[r2SCAN+rVV10] RhAl(001)/PbZr0.5Ti0.5O3(001)/RhAl(001) capacitor (P4mm film, Rh-terminated electrodes) under short-circuit boundary conditions, 16 cation planes thick, ending in (Zr,Ti)O2 below and PbO above, ordered alloy, CsCl-type RhAl strained to fit the film, abrupt single-domain model, polarized away from the top interface, at the interface that the polarization points away from (remark: not checked against measurements; the electrode is strained by up to 5.2%): O(film)–Rh(electrode) contacts per unit interface area = 6.3 per nm², min. contact length (film O to electrode Rh) = 1.98 angstrom, avg. contact length, film O to electrode Rh = 2.01 angstrom, Pb(film)–Rh(electrode) contacts per unit interface area = 6.3 per nm², min. contact length (film Pb to electrode Rh) = 2.64 angstrom, avg. contact length, film Pb to electrode Rh = 2.64 angstrom